Calculated properties

| formula | case | functional | remark | core-level C 1s binding-energy shift (relative to C bonded to 3 H and C in gaseous Zr(NEtMe)4) [eV] | initial-state part of the C 1s shift (relative to C bonded to 3 H and C in gaseous Zr(NEtMe)4) [eV] | final-state (screening) part of the C 1s shift (relative to C bonded to 3 H and C in gaseous Zr(NEtMe)4) [eV] |
|---|---|---|---|---|---|---|
| a-SiO₂ (4.1 OH/nm²) | C atom (in a molecule with no bond to the surface; bonded to 3 H and C; C-C 1.53 Å; one of 2 alike) of intact adsorbed Zr(NEtMe)4, surface concentration Γ = 0.69 nm⁻² | r²SCAN ΔSCF on r²SCAN+rVV10 geometries | not checked against measurements; one small patch, and a learned potential made the glass; the surface is metastable, as it has a lower form; at best metastable, as a reacted form is lower | 0.53 | 0.98 | -0.45 |